Formula	Space group	Case	Theory	Remark	Energy of substitution [eV]
Mg2BiVO6	Cmcm	Cl substituting for O (4-fold site), 1 in 24	vdW-DF-cx	doubtful: it includes the strain energy of another functional's geometry	3.20
HfTa3C4	I4/mmm	Nb substituting for Ta (site 1 of 2), 1 in 12	r2SCAN	-	0.08
CsCl-type AlPd	-	Au atom occupying a Pd lattice site, 1 out of 16	r2SCAN+rVV10	-	1.11
W3Mo3Pt2	P4mm	Ga substituting for Pt (next to 4 Mo and 8 W), 1 in 8	r2SCAN	-	0.38
K₂Na₂SeTe	P4mm	Rb atom occupying a Na lattice site, 1 out of 8	HSE06	-	0.74
BaPtSr	F4̄3m	Al atom occupying a Pt lattice site, 1 out of 8	r2SCAN	doubtful	2.45
VW5Mo6	Immm	Re substituting for Mo (next to 2 V and 6 W), 1 in 12	HSE06	-	-0.36
Al₂Co	P4/mmm	Zn atom occupying an Al lattice site, 1 out of 16	PET-OMat-S (machine-learned potential)	-	0.43
La₂Pt₃Zn₂	P2₁/m	Au atom occupying a Zn lattice site, 1 out of 8	PBEsol	-	0.19
C₃MoTi₂W	P1	Ta atom occupying a Mo lattice site, 1 out of 4	PBEsol	-	-0.62
HfZrCr4	F-43m	Ti substituting for Hf, 1 in 4	MS2	doubtful: it includes the strain energy of another functional's geometry	0.01
PdTi₄	I4/mmm	Ta atom occupying a Ti lattice site (next to 1 Pd and 13 Ti), 1 out of 20	r2SCAN+SOC	doubtful: it includes the strain energy of another functional's geometry	-0.09
Hf3Ta4NbC8	Cm	N substituting for C (site 2 of 8), 1 in 24	LDA	doubtful: it includes the strain energy of another functional's geometry	-2.54
Pt5SnSb	P4/mmm	Cd substituting for Sb, 1 in 4	r2SCAN-L	-	0.21
Cu₂HgS₄Sn	I4̄2m	Pb atom occupying a Cu lattice site, 1 out of 8	PET-OMat-S (machine-learned potential)	-	0.84
ClKO₂	Cmcm	Br atom occupying a Cl lattice site, 1 out of 8	r2SCAN+D3(BJ)-ATM	-	0.15
CuIn	C2/m	Pb atom occupying an In lattice site (next to 6 Cu and 6 In), 1 out of 15	r2SCAN+SOC	doubtful: it includes the strain energy of another functional's geometry	0.96
MgNi₂P₂	I4/mmm	Pt atom occupying a Ni lattice site, 1 out of 10	LDA	doubtful: it includes the strain energy of another functional's geometry	0.54
In₄P₃Sb	Pmm2	Fe atom occupying an In lattice site (next to 2 P and 2 Sb), 1 out of 16	PBEsol	-	1.32
Sc₅Si₃	P6₃/mcm	Ba atom occupying a Sc lattice site (8-fold site), 1 out of 20	r2SCAN	-	3.40
AuKRbSb	Amm2	Si atom occupying a Sb lattice site (10-fold site), 1 out of 8	r2SCAN	-	1.80
geikielite (magnesium titanate)	R3̄	Hf atom occupying a Mg lattice site, 1 out of 8	PET-OMat-S+D3(BJ) (machine-learned potential)	-	-0.38
BaCo2S3	Cmcm	N substituting for S (4-fold site), 1 in 12	BEEF-vdW	doubtful: it includes the strain energy of another functional's geometry	1.16
BiLiSr	P4/nmm	Cd atom occupying a Li lattice site, 1 out of 8	SevenNet-0 (machine-learned potential)	-	0.79
FeSi2	P4/mmm	Ge substituting for Si, 1 in 16	PBEsol	-	0.68
distrontium cuprate	Immm	Al atom occupying a Cu lattice site, 1 out of 5	r2SCAN	-	-3.49
Hf₂Zn	I4/mmm	Ti atom occupying a Hf lattice site, 1 out of 18	r2SCAN+SOC	doubtful: it includes the strain energy of another functional's geometry	0.15
Hf3ZrN4	P-6m2	S substituting for N (next to 6 Hf), 1 in 16	LDA	doubtful: it includes the strain energy of another functional's geometry	3.18
Ag2HgSiSSe3	Cm	As substituting for S, 1 in 4	r2SCAN+D3(BJ)	-	1.64
ilmenite cadmium metastannate	R3̄	N atom occupying an O lattice site, 1 out of 24	r2SCAN	-	4.80
BiGa₂Sb	P4̄m2	Sn atom occupying a Bi lattice site, 1 out of 8	r2SCAN	-	0.11
F₂Rb	I4/mmm	Cs atom occupying a Rb lattice site, 1 out of 8	PBEsol	-	-0.40